Calculated properties

| Crystal | Space group | System | Theory | Remark | Result | observed |
|---|---|---|---|---|---|---|
| CdMg3S3Te | P3m1, trigonal | - | GGA-PBEsol | - | lowest optical phonon frequency at Γ (imaginary shown as negative) 33.10 cm^-1 | - |
| AlBNAs | R3m, rhombohedral | - | GGA-PBEsol | - | formation energy -0.26 eV per atom | - |
| Ti4Si3Ge | P2/m | - | r²SCAN | doubtful: it includes the strain energy of another functional's geometry | formation energy -0.51 eV per atom | - |
| Ag2Y | Fd-3m, cubic | - | GGA-PBEsol | - | density of states within about 0.2 eV of the Fermi energy 0.857 states/eV per atom | - |
| BaCd2P2 | P-3m1, trigonal | - | GGA-PBE | - | volume per atom 26.1 Å^3/atom | - |
| ZnSnAs2 | R3m, rhombohedral | - | WC | - | density of states within about 0.2 eV of the Fermi energy 0.073 states/eV per atom | - |
| Mg2ZrTiO6 | Pmm2, orthorhombic | - | MACE-MPA-0+D3(BJ) (machine-learned potential) | without LO-TO splitting | highest-frequency Γ mode without LO–TO splitting 836 cm^-1 | - |
| Fe2Co3Ni3 | P4mm, tetragonal | - | EAM (force field) | - | bulk modulus K 160 GPa | - |
| Pb3Sn3S5Se | Cm, monoclinic | -4.5% biaxial strain in the (001) plane | GGA-PBEsol | - | volume per atom 24.2 Å^3/atom | - |
| SiGe | Ama2 | +4.5% shear strain between [001] and [010] | GW (G₀W₀@PBE) | - | computed bandgap energy 0.41 eV | Si0.5Ge0.5 (alloy, amorphous): optical gap = 1.45 eV (film, hydrogenated a-Si,Ge:H, about 50 at.% Ge, glow discharge, Tauc plot) |
| MnGaSe2I | P2/m | - | MS2 | not the ground state | density of states within about 0.2 eV of the Fermi energy 0.057 states/eV per atom; spin polarization near the Fermi level 20.64 %; highest spin moment of any atom 4.433 Bohr magnetons | - |
| Sc2O3 | R-3c, rhombohedral | -3% uniaxial strain along [1-100] | GGA-PBEsol | - | lattice constant a 5.208 Å; c-axis lattice parameter 14.26 Å; D_calc 4.020 g/cm3; average distance from each atom to its closest neighbor 2.038 Å; shortest Sc–neighbor distance in the first coordination shell 2.038 Å; maximum first-shell Sc–neighbour separation r_max 2.193 Å | unstrained Sc2O3 (body-centred cubic, Ia-3): density = 3.864 g/cm³ |